Compound	Space group	Functional	Remark	Result
NiRh4IrGa2	P4/mmm	r²SCAN	-	average QTAIM atomic volume of Ni 10.6 Å3; average QTAIM atomic volume of Rh 14.8 Å3; average QTAIM atomic volume of Ir 16.3 Å3; average QTAIM atomic volume of Ga 10.7 Å3
Ge(BF4)2	C2/m	r2SCAN+rVV10 shifted to the HSE06 gap	-	direct optical absorption onset E_onset at 1 μm⁻¹ 6.93 eV; calculated E_onset − Eg 0.05 eV; direct optical absorption onset E_onset at 10 μm⁻¹ 6.95 eV; direct absorption coefficient at 589 nm 0.00 per μm; maximum theoretical PV efficiency for a 0.5-micrometer-thick absorber (direct absorption only) 0.0 %
triclinic ZnTaO₃	#2	r²SCAN	-	average QTAIM atomic volume of Zn 16.5 Å3; average QTAIM atomic volume of Ta 9.3 Å3; average QTAIM atomic volume of O 14.2 Å3
trigonal MnNi₃Al₂	#164	r²SCAN	-	interband part of Im ε(ω) at a photon energy of 3 eV 9.4; interband part of Im ε(ω) at a photon energy of 5 eV 8.0
orthorhombic ReCoB	#62	r²SCAN	-	N(EF) including spin-orbit coupling 0.62 per eV per atom
orthorhombic YMoN₃	#40	r²SCAN	-	average QTAIM atomic volume of Y 13.6 Å3; average QTAIM atomic volume of Mo 10.8 Å3; average QTAIM atomic volume of N 16.2 Å3
trigonal LiInUBr₆	#163	HSE	-	magnitude of the largest U magnetic moment within atomic spheres 1.95 μ_B
monoclinic Ba₃S₄I₂	#15	r2SCAN+rVV10	-	shear modulus 15.3 GPa; Young's modulus of elasticity 40.0 GPa; Poisson's coefficient ν 0.30; ρ 4.45 g/cc; incompressibility K 33.6 GPa; universal elastic anisotropy (AU) 0.23
tetragonal CaMg₄Ag₂	#136	r²SCAN	-	average QTAIM atomic volume of Ca 16.6 Å3; average QTAIM atomic volume of Mg 10.5 Å3; average QTAIM atomic volume of Ag 50.3 Å3
orthorhombic MgCoIn	#47	r²SCAN	-	maximum sphere-projected spin moment 1.41 μ_B
rhombohedral LaOF	-	r2SCAN shifted to the HSE06 gap	-	refractive index in the long-wavelength limit 1.82; electronic part of the relative permittivity (εel) 3.30; refractive index at 589 nm 1.84; long-wavelength Δn 0.022; birefringence at 589 nm 0.024; Abbe number Vd 50
trigonal YScPd₂Ga₂	#164	r²SCAN	metallic, and in good metals electrons carry most of the heat	ratio of bulk to shear moduli (K/G) 2.63; longitudinal sound velocity vL 4.61 km s⁻¹; transverse speed of sound 2.32 km s⁻¹; average sound velocity 2.60 km s⁻¹; Debye temperature TD 292 K; κL,min 0.73 W m-1 K-1